Computed values

Compound  Symmetry  Case  Method  Result
SnZnTe2  P-4m2, no. 115  -  LDA  ΔEf -0.08 eV per atom
CaHfB4C4  P4/m, no. 83  same cell size and shape as CaTiB4C4  PBEsol  calculated electronic band gap 0.00 eV
HgZn3S2Te2  P3m1  -  PET-OMAD-S (machine-learned potential)  minimum optical phonon frequency ω_min at the Γ point (imaginary modes negative) 19.68 cm^-1
Sr2HfSnO6  C2/m, no. 12  at 4.5 GPa  PBE  lattice parameter a 9.936 Å; b 5.748 Å; c-axis length 5.782 Å; crystal density 7.025 g/cc; mean distance to the closest neighbouring atom 2.151 Å; smallest first-neighbour distance of tin 2.067 Å